We ran rVV10 on a neutral Se monovacancy (site 3 of 3) in Ga4TeSe3 (space group P3m1) (32-atom cell, from the pure elements) and found that its formation energy is 2.71 eV. We ran PET-OMat-S (machine-learned potential) on a neutral P monovacancy (next to 1 Al and 3 Ga) in Ga3InAl2N3P3 (space group P31m) (36-atom cell, from the pure elements) and found that its formation energy is 1.09 eV.